Relaxed structures from a DFT study of these cases:
- C on N's site with added H near the interface of Al2O3 on GaN(0001)
- C on N's site near the interface of Al2O3 on GaN(0001)

They can include metastable forms and reference structures, such as a clean host or a free molecule. Learned potentials proposed many of the starting structures, and made any amorphous part.

A periodic cell (Al52CGa75H4N74O79, charge +1), relaxed in r2SCAN:
285
Lattice="11.4785 0 0 -0.4415 11.47 0 -0.3313 -0.3754 23.6772" pbc="T T T"
N 2.535 4.003 0.043
N 0.801 10.091 0.039
N 8.755 2.468 0.116
N 7.877 5.506 0.052
N 6.548 0.177 0.232
N 0.343 1.695 0.192
N 10.962 4.79 0.167
N 4.76 6.272 0.195
N 6.971 8.562 0.155
N 3.916 9.367 0.205
N 1.694 7.064 0.254
N 10.052 7.842 0.292
N 9.166 10.908 0.265
Ga 5.169 1.485 0.674
Ga 2.167 2.202 0.697
Ga 7.367 3.748 0.69
Ga 10.486 3.009 0.796
Ga 4.315 4.47 0.752
Ga 1.249 5.243 0.81
Ga 9.584 6.02 0.831
Ga 6.568 6.759 0.792
Ga 3.487 7.576 0.838
Ga 0.352 8.358 0.839
Ga 5.68 9.834 0.838
Ga 2.552 10.63 0.753
Ga 10.975 11.343 0.799
Ga 8.308 0.739 0.851
Ga 8.695 9.1 0.884
N 5.196 1.449 2.658
N 2.122 2.211 2.666
N 10.512 2.981 2.736
N 7.406 3.739 2.679
N 4.313 4.494 2.712
N 1.242 5.268 2.746
N 6.54 6.792 2.745
N 2.55 10.625 2.713
N 10.964 11.38 2.738
N 8.297 0.701 2.775
N 9.624 6.025 2.769
N 3.443 7.563 2.765
N 0.364 8.332 2.771
N 8.733 9.099 2.804
N 5.658 9.858 2.767
Ga 3.442 0.943 3.335
Ga 5.648 3.223 3.333
Ga 6.516 0.189 3.364
Ga 0.365 1.704 3.359
Ga 8.735 2.492 3.376
Ga 2.558 3.983 3.372
Ga 10.958 4.761 3.402
Ga 7.853 5.508 3.376
Ga 4.769 6.278 3.372
Ga 1.682 7.046 3.409
Ga 10.07 7.814 3.402
Ga 6.968 8.574 3.411
Ga 3.879 9.353 3.38
Ga 0.803 10.113 3.405
Ga 9.187 10.891 3.393
N 6.525 0.178 5.31
N 3.436 0.94 5.292
N 0.355 1.703 5.315
N 8.748 2.477 5.329
N 5.654 3.233 5.291
N 2.546 3.991 5.329
N 7.866 5.526 5.325
N 4.763 6.294 5.326
N 10.074 7.816 5.349
N 3.877 9.338 5.327
N 0.79 10.105 5.349
N 9.188 10.884 5.336
N 10.958 4.763 5.354
N 1.669 7.041 5.35
N 6.976 8.588 5.35
Ga 8.294 0.684 5.946
Ga 5.201 1.453 5.93
Ga 4.322 4.503 5.933
Ga 2.565 10.623 5.944
Ga 11.392 -0.076 5.969
Ga 2.116 2.205 5.963
Ga 10.518 2.98 5.976
Ga 7.416 3.748 5.95
Ga 1.238 5.273 6.03
Ga 9.629 6.036 5.987
Ga 6.537 6.796 5.957
Ga 3.422 7.555 5.998
Ga 0.359 8.312 6.009
Ga 8.753 9.095 5.971
Ga 5.639 9.864 5.957
N -0.088 -0.076 7.926
N 8.293 0.672 7.897
N 5.201 1.455 7.876
N 2.112 2.189 7.928
N 10.519 2.977 7.941
N 7.427 3.756 7.9
N 4.322 4.508 7.877
N 9.637 6.045 7.944
N 6.553 6.81 7.901
N 8.761 9.1 7.922
N 5.634 9.87 7.907
N 2.568 10.613 7.883
N 1.235 5.268 7.996
N 3.395 7.543 7.952
N 0.353 8.318 7.961
Ga 6.519 0.192 8.528
Ga 3.454 0.907 8.521
Ga 8.736 2.455 8.514
Ga 5.648 3.242 8.485
Ga 2.578 3.978 8.549
Ga 4.775 6.298 8.501
Ga 6.982 8.609 8.509
Ga 3.866 9.325 8.542
Ga 0.812 10.107 8.516
Ga 9.181 10.883 8.548
Ga 0.348 1.693 8.572
Ga 10.936 4.769 8.617
Ga 7.875 5.541 8.56
Ga 10.073 7.825 8.606
Ga 1.625 7.059 8.796
N 8.715 2.433 10.447
N 5.661 3.249 10.42
N 4.871 6.277 10.421
N 0.845 10.174 10.447
N 6.501 0.229 10.486
N 3.477 0.85 10.472
N 2.657 3.856 10.506
N 7.902 5.541 10.531
N 6.975 8.651 10.451
N 3.887 9.326 10.49
N 9.191 10.894 10.522
N 0.338 1.685 10.606
N 10.879 4.726 10.597
N 10.026 7.849 10.57
C 1.779 6.832 10.89
Ga 7.418 3.74 11.007
Ga 4.386 4.54 11.046
Ga 5.637 9.905 11.032
Ga -0.085 -0.127 11.113
Ga 5.178 1.512 11.074
Ga 2.185 2.106 11.073
Ga 10.417 2.947 11.117
Ga 6.574 6.837 11.061
Ga 3.566 7.519 11.144
Ga 8.694 9.136 11.136
Ga 8.263 0.684 11.177
Ga 1.244 5.005 11.191
Ga 2.596 10.566 11.159
Ga 9.631 6.059 11.294
Ga 0.062 8.722 11.397
O 1.089 7.447 12.071
H 8.243 0.588 12.714
O 7.295 3.384 12.837
O 2.047 1.783 12.935
O 4.779 1.994 12.892
O 1.016 4.146 12.877
O 4.754 4.765 12.929
O 6.662 7.275 12.851
O 5.477 9.947 12.876
O -0.155 10.14 12.877
O 10.256 2.667 13.025
O 4 7.537 12.957
O 9.03 8.95 12.986
O 2.662 10.71 13.1
O 9.192 6.144 13.177
Al 0.495 2.402 13.611
Al 5.646 3.378 13.712
Al 8.181 7.584 13.712
Al 5.429 8.315 13.805
Al 8.658 2.893 13.884
Al 4.084 6.078 13.914
Al 4.27 10.703 13.924
Al 3.396 1.931 14.102
Al 1.154 10.995 14.192
Al 10.372 9.292 14.273
O 0.16 0.756 14.375
Al 1.229 4.731 14.465
O 8.527 1.355 14.825
O 2.559 5.809 14.835
O 5.305 0.575 14.945
Al 9.52 5.738 14.936
O 7 8.562 14.854
O 4.129 3.348 14.98
O 4.462 9.375 15.021
O 8.994 4.05 15.124
O 5.117 6.778 15.117
O 9.676 7.719 15.14
O 6.662 3.02 15.186
O 1.222 3.05 15.174
O -0.205 5.357 15.159
O 0.562 9.611 15.241
O 2.85 0.643 15.28
Al 10.096 0.63 15.251
O 9.336 10.38 15.291
Al 6.862 1.201 15.566
O 7.596 5.989 15.658
Al 7.854 9.677 15.947
Al 7.486 4.266 16.237
Al 6.503 7.298 16.163
Al 2.493 6.529 16.484
O 6.982 11.057 16.469
Al 4.322 0.835 16.554
O 10.556 1.659 16.614
Al 4.295 3.902 16.691
O 2.666 8.256 16.652
Al 4.136 9.17 16.691
Al 0.805 2.253 16.758
Al -0.129 5.356 16.934
Al 0.921 8.868 16.876
O 9.694 5.935 17.044
O 0.81 6.831 17.025
Al 9.536 7.704 17.085
O 7.904 8.342 17.118
O 6.032 1.473 17.18
O 5.898 4.503 17.315
O 3.707 2.374 17.371
O 3.175 5.186 17.423
O 5.338 8.028 17.386
O 10.687 8.971 17.463
O 3.975 10.751 17.482
O 0.352 3.79 17.554
O 8.545 3.837 17.715
Al 9.541 2.423 17.876
Al 7.046 0.37 18.017
O 1.463 1.35 18.107
O 1.538 9.762 18.438
O 8.549 1.094 18.501
Al 9.035 5.387 18.724
Al 3.409 2.338 19.134
Al 5.901 4.639 19.144
O 9.666 7.295 19.088
Al 5.079 7.667 19.1
Al 1.538 -0.075 19.158
Al 10.253 9.313 19.173
O 10.534 2.251 19.35
O 10.737 5.036 19.345
O 5.899 10.831 19.264
O -0.633 11.033 19.323
Al 0.321 3.512 19.418
Al 2.932 5.325 19.407
O 4.657 5.992 19.397
O 3.743 8.799 19.414
O 8.669 10.158 19.377
Al 4.091 10.634 19.389
O 2.181 3.647 19.488
O 1.672 6.629 19.513
Al 9.851 0.515 19.623
O 3.395 0.572 19.583
O 4.896 3.263 19.693
O 7.522 5.205 19.688
Al 1.944 8.438 19.679
Al -0.207 6.706 19.869
Al 7.103 9.719 19.882
O 6.504 8.12 19.951
O 0.125 8.514 20.116
O 1.597 -0.304 21.121
O 6.765 2.09 21.335
O 0.491 3.64 21.306
O 3.067 5.152 21.323
O 3.986 10.606 21.329
O 9.323 0.67 21.356
O 3.424 2.271 21.491
O 2.053 8.64 21.493
Al 5.287 2.955 21.595
O 8.973 3.881 21.576
O 5.817 4.785 21.57
O 10.76 6.302 21.571
O 7.234 9.787 21.648
Al 3.165 0.438 21.684
Al 7.6 5.145 21.684
O 8.013 6.928 21.726
O 4.835 7.64 21.739
O 10.016 9.274 21.727
Al 2.235 3.644 21.816
Al 0.486 9.592 21.78
Al 8.366 2.154 21.916
Al 6.634 8.087 21.901
Al 10.598 4.527 21.996
Al 4.491 5.9 22.024
Al 3.671 8.996 22.039
Al 9.617 7.538 22.148
Al 8.769 10.51 22.122
H -0.016 1.303 22.848
H 6.256 -0.236 22.888
H 1.374 6.719 22.912
N 3.1 0.514 23.644
N 5.272 2.868 23.645

A periodic cell (Al52CGa75H4N74O79, charge +5), relaxed in r2SCAN:
285
Lattice="11.4785 0 0 -0.4415 11.47 0 -0.3313 -0.3754 23.6772" pbc="T T T"
N 2.531 4.003 0.033
N 7.878 5.505 0.048
N 0.802 10.091 0.049
N 8.752 2.474 0.108
N 6.552 0.18 0.223
N 0.343 1.698 0.179
N 10.961 4.792 0.173
N 4.767 6.27 0.196
N 6.98 8.561 0.153
N 3.923 9.364 0.211
N 1.698 7.066 0.255
N 10.058 7.843 0.278
N 9.169 10.913 0.256
Ga 5.169 1.487 0.657
Ga 2.166 2.202 0.67
Ga 7.361 3.752 0.67
Ga 4.311 4.468 0.723
Ga 2.554 10.632 0.733
Ga 8.309 0.744 0.83
Ga 10.483 3.009 0.775
Ga 1.252 5.247 0.791
Ga 9.58 6.029 0.808
Ga 6.572 6.764 0.774
Ga 3.491 7.577 0.824
Ga 0.351 8.361 0.826
Ga 5.688 9.84 0.816
Ga 10.973 11.35 0.779
Ga 8.7 9.109 0.859
N 5.202 1.455 2.651
N 2.123 2.214 2.653
N 10.514 2.986 2.725
N 7.41 3.748 2.672
N 4.319 4.496 2.693
N 1.247 5.277 2.745
N 6.551 6.801 2.735
N 2.554 10.635 2.702
N 10.964 11.394 2.73
N 8.302 0.709 2.763
N 9.623 6.036 2.755
N 3.449 7.569 2.77
N 0.368 8.34 2.775
N 8.738 9.111 2.791
N 5.67 9.868 2.754
Ga 6.526 0.197 3.344
Ga 3.45 0.951 3.311
Ga 0.369 1.712 3.341
Ga 5.658 3.225 3.312
Ga 2.57 3.979 3.331
Ga 4.789 6.272 3.332
Ga 3.893 9.373 3.339
Ga 8.739 2.497 3.354
Ga 10.952 4.766 3.361
Ga 7.861 5.511 3.359
Ga 1.687 7.054 3.386
Ga 10.064 7.82 3.37
Ga 6.978 8.582 3.392
Ga 0.808 10.132 3.371
Ga 9.193 10.899 3.377
N 6.532 0.196 5.296
N 3.444 0.956 5.277
N 0.358 1.725 5.312
N 8.747 2.49 5.314
N 5.659 3.247 5.278
N 2.564 3.995 5.298
N 10.945 4.778 5.326
N 7.876 5.539 5.318
N 4.791 6.294 5.296
N 10.061 7.829 5.33
N 6.981 8.601 5.343
N 3.893 9.377 5.296
N 0.793 10.141 5.33
N 9.192 10.897 5.335
N 1.678 7.06 5.385
Ga 8.293 0.704 5.925
Ga 5.208 1.469 5.907
Ga 2.127 2.217 5.932
Ga 10.505 2.998 5.944
Ga 7.417 3.763 5.932
Ga 4.333 4.513 5.906
Ga 1.229 5.233 5.915
Ga 6.554 6.811 5.94
Ga 3.495 7.592 5.87
Ga 0.321 8.372 5.912
Ga 5.656 9.892 5.935
Ga 2.57 10.649 5.914
Ga 11.387 -0.049 5.954
Ga 9.627 6.054 5.971
Ga 8.748 9.112 5.959
N -0.085 -0.05 7.939
N 8.292 0.695 7.884
N 5.204 1.476 7.858
N 2.128 2.229 7.908
N 10.512 3.021 7.917
N 7.427 3.778 7.888
N 4.323 4.533 7.863
N 9.642 6.075 7.946
N 6.559 6.829 7.898
N 3.474 7.591 7.874
N 0.345 8.357 7.931
N 8.773 9.104 7.924
N 5.647 9.893 7.896
N 2.566 10.639 7.866
N 1.228 5.259 7.959
Ga 1.692 7.069 8.094
Ga 6.521 0.219 8.518
Ga 3.462 0.938 8.495
Ga 0.355 1.756 8.504
Ga 8.733 2.476 8.494
Ga 5.654 3.255 8.467
Ga 2.6 3.999 8.533
Ga 7.874 5.554 8.55
Ga 4.8 6.301 8.473
Ga 6.986 8.627 8.505
Ga 3.883 9.384 8.502
Ga 0.826 10.141 8.504
Ga 9.159 10.896 8.518
Ga 10.915 4.795 8.6
Ga 10.073 7.838 8.624
N 3.468 0.889 10.447
N 8.707 2.457 10.428
N 5.643 3.272 10.404
N 4.801 6.315 10.412
N 6.483 0.251 10.479
N 0.347 1.791 10.532
N 2.635 3.942 10.518
N 7.875 5.56 10.526
N 6.956 8.665 10.45
N 3.842 9.369 10.459
N 0.823 10.195 10.468
N 9.168 10.902 10.51
N 10.879 4.787 10.601
N 10.062 7.858 10.613
Ga -0.116 0.005 10.875
Ga 7.401 3.749 11.013
Ga 5.172 1.536 11.09
Ga 2.193 2.131 11.072
Ga 10.381 2.967 11.132
Ga 4.404 4.552 11.072
Ga 6.563 6.855 11.078
Ga 5.642 9.943 11.051
Ga 8.244 0.713 11.185
Ga 3.693 7.638 11.169
Ga 8.653 9.152 11.192
Ga 2.575 10.635 11.182
Ga 1.164 4.832 11.301
Ga 9.575 6.077 11.344
Ga -0.096 8.893 11.489
C 1.765 6.812 11.631
O 1.004 7.405 12.343
H 8.222 0.579 12.714
O 7.285 3.359 12.82
O 2.028 1.806 12.901
O 4.738 2.002 12.886
O 4.762 4.767 12.921
O 6.623 7.272 12.858
O 5.401 9.911 12.87
O 10.246 2.642 13.005
O 0.969 4.129 12.976
O 3.92 7.484 12.98
O 8.997 8.915 13.007
O -0.106 9.925 13.008
O 2.629 10.675 13.082
O 9.202 6.131 13.195
Al 0.467 2.331 13.641
Al 5.642 3.355 13.726
Al 8.148 7.546 13.769
Al 8.635 2.873 13.906
Al 5.401 8.304 13.863
Al 4.078 6.021 13.975
Al 4.229 10.709 13.954
Al 3.347 1.955 14.121
O 0.144 0.674 14.323
Al 1.156 10.921 14.252
Al 10.373 9.22 14.389
Al 1.23 4.646 14.597
O 8.548 1.323 14.824
O 5.327 0.569 14.936
O 2.536 5.788 14.868
O 6.978 8.561 14.871
O 4.132 3.377 14.965
Al 9.539 5.725 14.998
O 4.406 9.361 15.028
O 9.002 4.036 15.121
O 5.115 6.792 15.107
O 2.871 0.59 15.238
O 1.273 2.938 15.186
O 6.689 2.995 15.165
O 9.675 7.684 15.165
Al 10.103 0.581 15.27
O -0.195 5.303 15.257
O 0.57 9.598 15.341
O 9.326 10.339 15.328
Al 6.882 1.175 15.575
O 7.581 5.985 15.594
Al 7.835 9.66 15.986
Al 7.49 4.259 16.229
Al 6.504 7.282 16.191
Al 2.447 6.508 16.542
O 6.975 11.05 16.484
Al 4.358 0.812 16.556
O 10.601 1.612 16.618
Al 4.298 3.896 16.702
O 2.651 8.226 16.698
Al 4.115 9.151 16.716
Al 0.84 2.208 16.809
O 9.642 5.923 17.038
Al 0.914 8.851 16.956
Al -0.165 5.335 17.062
O 0.769 6.825 17.089
O 7.885 8.308 17.132
O 6.037 1.475 17.176
Al 9.524 7.691 17.168
O 3.693 2.35 17.32
O 5.905 4.508 17.293
O 3.168 5.16 17.438
O 5.326 8.01 17.389
O 0.403 3.75 17.549
O 10.667 8.974 17.501
O 3.975 10.74 17.489
O 8.548 3.817 17.704
Al 9.551 2.405 17.859
Al 7.045 0.377 18.033
O 1.522 1.377 18.2
O 8.56 1.085 18.49
O 1.545 9.756 18.48
Al 9.018 5.367 18.725
Al 3.352 2.302 19.078
Al 5.888 4.62 19.133
O 9.654 7.269 19.096
Al 5.084 7.658 19.108
Al 1.555 -0.09 19.215
O 10.784 5.051 19.235
Al 10.264 9.337 19.208
O 10.531 2.256 19.341
O 5.904 10.832 19.273
O -0.621 11.047 19.343
Al 0.335 3.492 19.417
Al 2.944 5.313 19.429
O 4.664 5.981 19.405
O 3.756 8.794 19.44
O 8.677 10.163 19.403
Al 4.106 10.625 19.407
O 2.183 3.64 19.526
O 1.691 6.622 19.53
Al 9.855 0.523 19.627
O 3.417 0.56 19.616
O 4.86 3.249 19.657
O 7.512 5.182 19.684
Al 1.961 8.423 19.706
Al -0.192 6.702 19.855
Al 7.105 9.718 19.885
O 6.513 8.115 19.95
O 0.128 8.501 20.129
O 1.608 -0.31 21.145
O 6.751 2.082 21.329
O 0.475 3.636 21.302
O 3.067 5.153 21.337
O 9.324 0.678 21.359
O 4.006 10.6 21.352
O 3.435 2.269 21.525
O 10.746 6.273 21.543
O 2.054 8.63 21.518
Al 5.265 2.943 21.551
O 8.971 3.877 21.567
O 5.813 4.764 21.566
Al 7.593 5.135 21.649
Al 3.188 0.437 21.675
O 8.011 6.914 21.726
O 4.845 7.632 21.749
O 10.022 9.271 21.729
O 7.232 9.782 21.655
Al 2.234 3.636 21.78
Al 0.491 9.584 21.783
Al 8.357 2.153 21.894
Al 6.64 8.081 21.884
Al 10.591 4.515 21.999
Al 4.499 5.893 22.012
Al 3.682 8.988 22.032
Al 9.618 7.528 22.119
Al 8.77 10.51 22.101
H -0.02 1.304 22.834
H 6.254 -0.23 22.878
H 1.384 6.724 22.911
N 3.105 0.512 23.649
N 5.276 2.865 23.645

A periodic cell (Al52CGa75H4N74O79, net moment 1 μB), relaxed in r2SCAN:
285
Lattice="11.4785 0 0 -0.4415 11.47 0 -0.3313 -0.3754 23.6772" pbc="T T T"
N 2.526 4.007 0.048
N 7.859 5.503 0.038
N 0.795 10.09 0.031
N 8.736 2.465 0.104
N 10.946 4.792 0.139
N 6.961 8.562 0.149
N 6.534 0.177 0.223
N 0.331 1.696 0.176
N 4.751 6.268 0.175
N 1.681 7.063 0.246
N 3.905 9.363 0.193
N 10.036 7.844 0.294
N 9.154 10.908 0.267
Ga 5.155 1.487 0.667
Ga 2.155 2.202 0.683
Ga 7.35 3.745 0.677
Ga 4.306 4.468 0.739
Ga 2.544 10.63 0.736
Ga 8.291 0.74 0.841
Ga 10.469 3.012 0.77
Ga 1.228 5.241 0.791
Ga 9.567 6.015 0.807
Ga 6.555 6.758 0.776
Ga 3.477 7.572 0.817
Ga 0.338 8.359 0.827
Ga 5.667 9.834 0.824
Ga 10.965 11.345 0.785
Ga 8.678 9.102 0.877
N 5.17 1.448 2.653
N 2.096 2.207 2.652
N 10.481 2.975 2.714
N 7.377 3.734 2.671
N 4.291 4.489 2.699
N 1.213 5.261 2.731
N 9.59 6.017 2.749
N 6.514 6.79 2.729
N 3.422 7.561 2.748
N 2.528 10.627 2.694
N 10.936 11.383 2.724
N 8.267 0.7 2.765
N 0.336 8.332 2.758
N 8.7 9.099 2.796
N 5.635 9.859 2.754
Ga 3.414 0.944 3.328
Ga 0.338 1.706 3.345
Ga 5.62 3.22 3.331
Ga 6.488 0.188 3.361
Ga 8.706 2.489 3.369
Ga 2.535 3.976 3.353
Ga 10.923 4.752 3.375
Ga 7.818 5.502 3.365
Ga 4.747 6.269 3.352
Ga 1.656 7.042 3.378
Ga 10.032 7.807 3.373
Ga 6.934 8.57 3.403
Ga 3.855 9.357 3.354
Ga 0.779 10.12 3.378
Ga 9.157 10.892 3.38
N 6.485 0.177 5.307
N 3.397 0.942 5.284
N 0.318 1.703 5.298
N 8.706 2.471 5.323
N 5.611 3.228 5.29
N 2.515 3.981 5.309
N 10.909 4.747 5.323
N 7.81 5.515 5.315
N 4.73 6.28 5.302
N 1.632 7.036 5.32
N 10.013 7.802 5.316
N 6.924 8.58 5.342
N 3.843 9.349 5.297
N 0.755 10.115 5.315
N 9.145 10.882 5.321
Ga 11.349 -0.075 5.949
Ga 5.16 1.449 5.937
Ga 4.282 4.5 5.94
Ga 3.404 7.562 5.927
Ga 0.301 8.322 5.923
Ga 2.529 10.625 5.933
Ga 8.252 0.679 5.953
Ga 2.074 2.201 5.966
Ga 10.475 2.966 5.974
Ga 7.37 3.737 5.959
Ga 1.191 5.251 5.968
Ga 9.575 6.014 5.956
Ga 6.489 6.79 5.966
Ga 8.7 9.094 5.951
Ga 5.598 9.866 5.963
N 11.338 -0.08 7.893
N 8.243 0.661 7.902
N 5.146 1.452 7.878
N 2.059 2.192 7.928
N 10.471 2.955 7.933
N 7.365 3.736 7.909
N 4.266 4.513 7.888
N 1.167 5.24 7.934
N 9.56 6 7.906
N 6.482 6.805 7.915
N 3.385 7.562 7.866
N 0.263 8.334 7.861
N 8.692 9.095 7.894
N 5.58 9.873 7.911
N 2.524 10.615 7.869
Ga 3.4 0.912 8.539
Ga 8.69 2.441 8.532
Ga 5.584 3.23 8.513
Ga 4.699 6.306 8.538
Ga 1.611 7.057 8.509
Ga 9.978 7.785 8.513
Ga 6.922 8.61 8.529
Ga 0.758 10.121 8.476
Ga 6.465 0.196 8.556
Ga 0.297 1.666 8.602
Ga 2.519 3.979 8.56
Ga 10.871 4.744 8.602
Ga 7.794 5.524 8.57
Ga 3.815 9.326 8.555
Ga 9.143 10.873 8.556
N 5.575 3.242 10.448
N 0.787 10.051 10.405
N 6.434 0.24 10.508
N 3.393 0.87 10.481
N 8.673 2.418 10.463
N 2.551 3.931 10.522
N 7.771 5.529 10.539
N 4.687 6.335 10.47
N 9.993 7.753 10.472
N 6.943 8.654 10.465
N 3.815 9.304 10.495
N 9.163 10.866 10.507
N 0.289 1.598 10.597
N 10.815 4.692 10.576
Ga 0.37 8.203 10.756
Ga 7.35 3.705 11.033
Ga 2.096 2.13 11.106
Ga 10.403 2.882 11.14
Ga 4.321 4.553 11.089
Ga 6.45 6.863 11.098
Ga 8.734 9.095 11.098
Ga 5.576 9.908 11.067
Ga 2.513 10.56 11.15
Ga 8.228 0.648 11.184
Ga 5.086 1.507 11.166
Ga 1.144 5.081 11.215
Ga -0.542 11.199 11.218
Ga 9.524 6.012 11.261
Ga 3.366 7.569 11.312
C 1.489 6.971 11.729
H 8.258 0.563 12.723
O 7.278 3.322 12.853
O 4.816 4.775 12.934
O 6.64 7.364 12.869
O 9.085 8.949 12.937
O 5.372 10.05 12.893
O -0.187 10.417 12.937
O 1.961 1.889 12.95
O 4.669 1.982 12.979
O 1.024 4.287 12.964
O 4.056 7.554 13.032
O 2.587 10.702 13.036
O 10.284 2.752 13.055
O 9.116 6.139 13.147
O 0.9 7.171 13.064
Al 8.187 7.64 13.691
Al 0.525 2.649 13.763
Al 5.628 3.316 13.759
Al 5.408 8.454 13.832
Al 8.67 2.898 13.903
Al 1.067 5.697 13.98
Al 4.185 6.078 13.967
Al 4.142 10.883 13.982
Al 1.115 11.079 14.122
Al 10.451 9.323 14.168
Al 3.111 2.199 14.309
O 0.224 0.902 14.517
O 8.619 1.366 14.845
O 2.616 5.875 14.82
Al 9.47 5.746 14.905
O 7.014 8.625 14.869
O 5.516 0.551 15
O 4.215 3.463 15.016
O -0.246 5.318 15.038
O 4.406 9.459 15.025
O 8.999 4.059 15.144
O 9.683 7.709 15.1
O 3.087 0.568 15.168
O 6.721 3.015 15.216
O 5.145 6.798 15.211
O 0.61 9.645 15.205
Al 10.168 0.632 15.302
O 1.556 2.881 15.278
O 9.406 10.373 15.259
Al 6.994 1.213 15.622
O 7.634 6.006 15.704
Al 7.936 9.699 15.956
Al 6.552 7.341 16.183
Al 7.509 4.27 16.271
Al 4.49 0.846 16.522
Al 2.575 6.526 16.466
O 7.144 11.089 16.561
O 10.597 1.633 16.71
Al 4.343 3.936 16.722
O 2.719 8.255 16.728
Al 4.168 9.209 16.698
Al 0.857 2.245 16.785
Al -0.056 5.315 16.773
Al 0.974 8.884 16.819
O 0.862 6.796 16.887
Al 9.596 7.681 17.021
O 9.787 5.918 17.056
O 7.975 8.346 17.113
O 6.14 1.497 17.233
O 3.788 2.358 17.32
O 5.94 4.517 17.355
O 5.397 8.101 17.409
O 10.748 8.935 17.437
O 3.219 5.197 17.451
O 4.038 10.785 17.509
O 0.318 3.794 17.552
O 8.584 3.848 17.741
Al 9.592 2.448 17.933
Al 7.122 0.388 18.082
O 1.572 1.421 18.191
O 1.566 9.786 18.424
O 8.586 1.145 18.601
Al 9.078 5.395 18.728
Al 3.337 2.311 19.039
O 9.695 7.289 19.094
Al 5.097 7.687 19.099
Al 10.285 9.31 19.127
Al 1.575 -0.073 19.176
Al 5.906 4.641 19.179
O 5.944 10.836 19.302
O -0.6 11.04 19.273
O 10.596 2.248 19.4
Al 0.339 3.537 19.433
Al 2.946 5.335 19.391
O 4.669 6.017 19.419
O 3.767 8.82 19.44
O 8.71 10.155 19.388
Al 4.136 10.653 19.402
O 2.181 3.672 19.47
O 10.718 5.009 19.468
O 1.669 6.643 19.474
Al 9.903 0.524 19.65
O 3.428 0.576 19.622
O 4.846 3.271 19.677
O 7.544 5.211 19.696
Al 1.959 8.453 19.654
Al -0.196 6.71 19.877
Al 7.143 9.702 19.879
O 6.527 8.112 19.959
O 0.138 8.534 20.108
O 1.602 -0.304 21.12
O 6.753 2.09 21.32
O 0.516 3.638 21.327
O 3.058 5.167 21.317
O 9.346 0.669 21.375
O 4.007 10.615 21.352
O 3.421 2.28 21.531
O 5.815 4.778 21.54
O 2.059 8.638 21.48
Al 5.261 2.944 21.559
O 8.969 3.873 21.578
O 10.794 6.336 21.599
O 7.255 9.777 21.648
Al 3.177 0.448 21.674
Al 7.603 5.142 21.661
O 8.023 6.924 21.732
O 4.845 7.644 21.741
O 10.031 9.278 21.744
Al 2.246 3.65 21.823
Al 0.491 9.584 21.767
Al 8.357 2.152 21.902
Al 6.642 8.085 21.897
Al 10.602 4.539 21.95
Al 4.494 5.902 21.999
Al 3.677 8.997 22.023
Al 9.622 7.547 22.148
Al 8.78 10.508 22.124
H -0.027 1.305 22.832
H 6.236 -0.233 22.879
H 1.352 6.716 22.903
N 3.089 0.514 23.64
N 5.262 2.866 23.636
